[r²SCAN] ordered Ge₀.₇₅Si₀.₂₅S₂ (space group Cc): ε_∞ (r2SCAN) = 4.93
[r²SCAN] Zn2AlAsSe2 (space group Cmc21): ε_∞ (r2SCAN) = 6.93